{"compound": "Mg4TeS2Se", "space_group": "Pmm2", "method": "DFT-r2SCAN", "⟨ε_∞⟩": 4.267, "isotropically averaged refractive index n(λ → ∞)": 2.066}
{"compound": "Fr2AsOClF4", "space_group": "I4mm, tetragonal", "method": "DFT-r2SCAN", "⟨ε_∞⟩": 2.293, "isotropically averaged refractive index n(λ → ∞)": 1.514, "extraordinary minus ordinary refractive index": 0.021}
{"compound": "K3Sc3SeS2Te3", "space_group": "Cm, monoclinic", "method": "DFT-PBEsol", "remark": "doubtful", "⟨ε_∞⟩": 8.014, "isotropically averaged refractive index n(λ → ∞)": 2.831}
{"compound": "Cs2MgH4", "space_group": "I4/mmm, tetragonal", "method": "AM05", "⟨ε_∞⟩": 3.727, "isotropically averaged refractive index n(λ → ∞)": 1.930, "extraordinary minus ordinary refractive index": -0.074}